La3Ni3Zn (space group Cmcm), dilute Sn solute
functional: DFT-r2SCAN
remark: it replaces Zn; with a chemical potential of -0.55 eV for the replaced atom
heat of solution from its element: -1.49 eV

Tm3Ni6Al2(100) slab (space group Im-3m), outermost layer 4 Ni, subsurface Tm and, on the other side, outermost layer Tm4Ni4, subsurface 4 Ni
functional: DFT-r2SCAN
mean surface energy: 1.81 J/m²
mean tensile surface stress averaged over directions: 0.9 N/m

τ-manganese aluminum (space group P4/mmm), neutral Mn vacancy (V_Mn), Mn-rich conditions
functional: DFT-r2SCAN
formation energy: 1.57 eV

α-BaSn(PO4)2, N atom occupying an O lattice site (N_O), Wyckoff 8j, x = 0.02, y = 0.26, z = 0.31
functional: r²SCAN with HSE06 band edges
unpaired electrons (charge +2): 1
unpaired electrons (charge +1): 0.00
unpaired electrons (charge 0): 1
unpaired electrons (charge -1): 0.00

Sr4BiI5 (space group C2/m), interstitial H
functional: DFT-HSE06
transition level above valence band (+1/-1): 0.66 eV
transition level below conduction band (+1/-1): 1.32 eV

Y(BH4)3 (space group Fm-3c), Ge on B's site
functional: r²SCAN with HSE06 band edges
transition level above valence band (+1/0): 4.69 eV
transition level below conduction band (+1/0): 1.20 eV
transition level above valence band (0/-1): 4.70 eV
transition level below conduction band (0/-1): 1.19 eV

GdTixAl1−xO3 (x = 0.375) (space group Pnma), randomly substituted solid solution
functional: r²SCAN+U
mean nearest neighbour distances (Ti–O): 2.03 Å
mean nearest neighbour distances (Al–O): 1.93 Å

Ca0.5Y0.5Mn2Ge2 (space group I4/mmm), random alloy
functional: DFT-r2SCAN
mean nearest neighbour distances (Ca–Mn): 3.40 Å
mean nearest neighbour distances (Ca–Ge): 3.19 Å
mean nearest neighbour distances (Y–Mn): 3.39 Å
mean nearest neighbour distances (Y–Ge): 3.17 Å

HfZrAu4(100) slab (space group P4/mmm), outermost layer a half-occupied layer of ZrAu2, subsurface HfAu2
functional: DFT-r2SCAN
work function: 4.17 eV

scheelite-type lanthanum arsenate, O vacancy (V_O)
functional: r²SCAN with HSE06 band edges
remark: further charges may be stable
transition level above valence band (+2/0): 2.46 eV
transition level below conduction band (+2/0): 3.81 eV

Ba8In8O19 (space group Cm), N on O's site, site 4b at 0.22 0.11 0.26
functional: r²SCAN with HSE06 band edges
unpaired electrons (charge +1): 0.00
unpaired electrons (charge 0): 1
unpaired electrons (charge -1): 0.00

Y3ScO6 (space group R-3), F atom occupying an O lattice site (F_O), frac. coords [0.03, 0.21, 0.4], Wyckoff symbol 18f
functional: DFT-HSE06
emission width at 300 K (hole capture at charge 0): 0.72 eV

Y4PdAu3(011) slab (space group Pmm2), outermost layer a half-occupied layer of Au, subsurface Au and Y and, on the other side, outermost layer a half-occupied layer of Au, subsurface Y
functional: DFT-r2SCAN
mean surface energy: 1.40 J/m²
mean tensile surface stress averaged over directions: 0.3 N/m

NdMoO4Br (space group P-1), Nb atom occupying a Mo lattice site (Nb_Mo), site multiplicity 2, Wyckoff letter i, coordinates 0.27, 0.59, 0.63
functional: r²SCAN with HSE06 band edges
remark: further charges may be stable
unpaired electrons (charge 0): 1
unpaired electrons (charge -1): 0.00

Tb3CuSiSe7 (space group P6_3), Tb vacancy (V_Tb), growth conditions most conducive to defect formation
functional: r²SCAN with HSE06 band edges
remark: further charges may be stable
formation energy with Fermi level at valence band top (charge +1): 1.81 eV
formation energy with Fermi level at valence band top (charge -1): 2.63 eV
formation energy with Fermi level at valence band top (charge -2): 3.09 eV
formation energy with Fermi level at valence band top (charge -3): 4.14 eV

α-quartz silica, migration of the Cr interstitial, charge state +2, unpaired electrons: 4
functional: DFT-r2SCAN
migration barrier (along [0 0 1]): 0.45 eV
upper bound on the migration barrier (in all three dimensions): 1.40 eV